Calculated properties

We ran DFT-r2SCAN on wz-AlN:Mg,Si with 25% Mg and 25% Si as percentages of all cation sites (fully relaxed, single Al24Mg12Si12N48 SQS) (remark: the same calculation in r2SCAN+rVV10 missed its lab check) and found that its high-frequency dielectric constant perpendicular to the c axis is 4.24 and its ε∞ (E ∥ c) is 4.40.
We ran r2SCAN+rVV10 on a freestanding (100)-oriented Hf0.5Zr0.5O2 thin film 6 cation layers thick, cut from the ferroelectric orthorhombic Pca2_1 phase (-3% in-plane biaxial strain, no adsorbates, polar axis along [001], Hf and Zr on alternating planes) (remark: not checked against measurements) and found that its surface formation energy (mean of both faces, relative to the equally strained crystal) is 1.95 J m⁻², its energy with respect to strain-free monoclinic bulk (P21/c) is 604.4 meV per cation, its total energy of the uncleaved crystal at matching strain relative to that of undeformed monoclinic bulk (space group P21/c) is 117.1 meV per cation and its vacuum level step across the film (positive-polarization side minus negative-polarization side) is -0.18 eV.
We ran ωB97M-V/SMD//B3LYP-D4 on Ge–Si bond cleavage in GeH(OH)2-SiH3 (a cluster model of SiGe) by F⁻ in aqueous solution (extra explicit waters: 3, etchant: 1 M, mechanism: associative) (remark: this method missed its lab check) and found that its Gibbs free energy change from the separated reactants to the product complex at 25 °C is -2.7 kJ/mol.
When a surface O atom (bonded to H and Al, and to Mo of the adsorbate; 0.5 Å below the adsorbate-free surface's top heavy atom) beside intact adsorbed MoOCl4 on am-Al2O3 with a surface OH concentration of 7.2 per nm² (adsorbed at an areal density of 0.90/nm²) is calculated with r2SCAN ΔSCF on r2SCAN+rVV10 geometries (remark: its lab check passed, but had no case like this; one small patch, and a learned potential made the glass; the surface is metastable, as it has a lower form), the O 1s BE (vs. E_vac of the adsorbate-free surface, one-point calibration to experiment) is 536.95 eV, the O 1s binding energy shift relative to the substrate peak is 0.92 eV, the initial-state component of the O 1s binding energy shift with respect to the substrate line is 0.65 eV and the final-state component of the O 1s CLS (referenced to the substrate line) is 0.27 eV.
We ran transition-state theory on rev-vdW-DF2//r2SCAN+rVV10 (no better than guessing on published processes) on the initial uptake of tris(dimethylamino)silane after the inhibitor aniline (100 Pa; a layer with a one-molecule gap in each cell wherever it stays) on clean Ru(0001) vs. amorphous SiO2 with 4.1 OH/nm² (partial pressure of the precursor: 10 Pa) (remark: this method missed its lab check on sticking probabilities; first steps on ideal surfaces, not a film's selectivity; one patch of a glass that a learned potential made; the slab has a lower form; this approach missed its lab check on selectivity; uptake on Ru(0001) may be too high) and found that its log10 of the ratio of the uptake rate on Ru(0001) to that on SiO2 at 150 °C is 2.9, its log10 of the ratio of the uptake rate on Ru(0001) to that on SiO2 at 250 °C is 3.8 and its log10 of the ratio of the uptake rate on Ru(0001) to that on SiO2 at 350 °C is 4.4.
We ran ωB97M-V//ωB97X-D3(BJ) on the gas-phase dissociation ZnH(OEt)⁻ → Zn(OEt)⁻ + H (remark: not checked against measurements; the ion is at best metastable) and found that its reaction energy for dissociation at 0 K is 1.68 eV.
When polar orthorhombic (Pca21) HfO2 with Sc on 6.25% of the cation sites, compensating vacancies on 1.56% of the O sites and uncompensated vacancies on 1.56% of the O sites (stress-free, one quasi-random Hf30Sc2O62 cell, uniform polarization reversal with oxygen crossing the cation planes, through Pbcm) is calculated with DFT-r2SCAN (remark: the same calculation in r2SCAN+rVV10 missed its lab check; real films switch at far lower fields), the intrinsic coercive field from the maximum slope of the switching path, forward is 19.4 MV/cm and the intrinsic coercive field from max. dE/dP along the path, backward switching is 18.1 MV/cm.
We ran B2GP-PLYP-D3(BJ)//ωB97X-D3(BJ) on the gas-phase dissociative ionization e⁻ + RuMe(CO)2 → Ru(CO)2⁺ + CH3 + 2 e⁻ (remark: not checked against measurements) and found that its thermochemical threshold E_th(0 K) is 9.79 eV.